Task: estimate the GGA-PBEsol result for BaPd4O8 [R-3m].
Answer: average volume per atom 16 Å^3/atom

Task: estimate the MACE-MPA-0 (machine-learned potential) result for Sc2FeAlC [#123].
Answer: formation enthalpy -0.5 eV per atom

Task: estimate the GGA-PBEsol result for ordered Rh5Sn0.5Ge2.5 [#6] (+3% biaxial strain in the (001) plane, other dimensions held).
Answer: calculated VBM–CBM gap 0.0 eV

Task: estimate the DFT-LDA result for TlIF6 [#166] (on the lattice of CsIF6).
Answer: hole conductivity effective mass (directional harmonic mean) 3.755 m₀

Task: estimate the DFT-LDA result for InAlS2Se [#36].
Answer: electron effective mass 0.23 m₀

As measured, unstrained As2S2Se (amorphous) has an optical gap of 1.79 eV (298 K, photon energy where absorption coefficient is about 8 cm-1, optical transmission).
Task: estimate the HSE06+D3 result for As2S2Se [#166] (+1.5% biaxial strain in the (0001) plane).
Answer: calculated VBM–CBM gap 1.1 eV

Q: What does MACE-MPA-0 (machine-learned potential) give for Ru11Si5 [#221] (remark: doubtful: the cell is unstable against strain in DFT)?
A: The Hill-averaged shear modulus GH is 33.54 GPa, the polycrystalline Young's modulus (Hill) is 96.70 GPa, the elastic stiffness constant C11 is 282.2 GPa, the elastic stiffness constant C12 is 272.6 GPa, the elastic stiffness constant C44 is 90.11 GPa and the Hill-averaged Poisson ratio is 0.442.

Task: estimate the HSE result for HgZn2Cd2STe4 [#1] (P1 order with 56% unlike pairs).
Answer: relative energy E_rel (reference: C2 ordering) 3.631 meV/atom

Task: estimate the MS-B86bl result for Rb3NiO2 [P42/mnm] (spins ferromagnetic).
Answer: largest local spin magnetic moment μ_spin 0.829 μB

Q: What does mTASK give for AgC2N3 [#62] (+2.4% biaxial strain in the (100) plane)?
A: The calculated Eg (direct) is 5.011 eV.

Task: estimate the SevenNet-0 (machine-learned potential) result for La2CdS4 [Fd-3m].
Answer: average volume per atom 29 Å^3/atom

Task: estimate the r²SCAN+rVV10 result for Pd2SeS3 [P21] (-2.4% biaxial strain in the (001) plane, other dimensions held).
Answer: strain energy per atom 16.44 meV/atom and mean biaxial stress (tension positive) -5.823 GPa

Q: What does MS-PBEl give for Ta8V [I4/mmm]?
A: The density of states within about 0.2 eV of the Fermi energy is 1.432 states/eV per atom.

Task: estimate the HSE result for Sn2GeSeTe2 [#156] (-3% biaxial strain in the (0001) plane, other dimensions held) (remark: doubtful: the gap is so narrow that the bands may be crossed or inverted).
Answer: calculated Eg (direct) 0.419 eV

Q: What does GGA-PBEsol give for Ca2SnPbAsP [P4mm] (+2% biaxial strain in the (001) plane)?
A: The density of states within about 0.2 eV of the Fermi energy is 0.243 states/eV per atom, the strain energy per atom is 7.383 meV/atom and the mean biaxial stress (tension positive) is 2.194 GPa.

Q: What does HSE give for La2Co4SiGeN2 [#38] (spins ferromagnetic)?
A: The density of states within about 0.4 eV of the Fermi energy is 0.335 states/eV per atom, the spin polarization near the Fermi level is -10.68 % and the largest local spin magnetic moment μ_spin is 1.606 μB.